## B on Si's site with added H near the interface of pseudomorphic Si0.75Ge0.25 on Si(001), 3.4 angstroms inside the silicon from interface 1
DFT (r2SCAN) results
remark: one site in one model; not checked against measurements
binding energy (positive if bound) relative to interstitial H 6.8 Å into the Si (Fermi level at the VBM of Si0.75Ge0.25): 0.87 eV
binding energy (positive if bound) relative to interstitial H 6.8 Å into the Si (Fermi level at mid-gap of Si0.75Ge0.25): 0.87 eV
binding energy (positive if bound) relative to interstitial H 6.8 Å into the Si (Fermi level at the CBM of Si0.75Ge0.25): 0.33 eV